Calculated properties

NiMo2Re2S8 (No. 44) was studied in HSE06, where its calculated VBM–CBM gap equals 1.59 eV.

Within HSE06, Tl5RhO4 (No. 12) is found to have a calculated VBM–CBM gap of 0.00 eV.

Within r²SCAN, Mg3TiAu4 (No. 47) is found to have a calculated VBM–CBM gap of 0.00 eV.

Within HSE06, Cr(NH3)2F3 (C2/m) is found to have a calculated VBM–CBM gap of 5.32 eV.

Cs2CdGeCl6 (No. 225) was studied in HSE06, where its calculated VBM–CBM gap equals 2.66 eV.

ScPaVO6 (No. 5) was studied in HSE06, where its calculated VBM–CBM gap equals 2.83 eV.

Within HSE06, Rb2LiBO3 (No. 5) is found to have a calculated VBM–CBM gap of 5.24 eV.

LuPuO4 (No. 123) was studied in HSE06, where its calculated VBM–CBM gap equals 1.33 eV.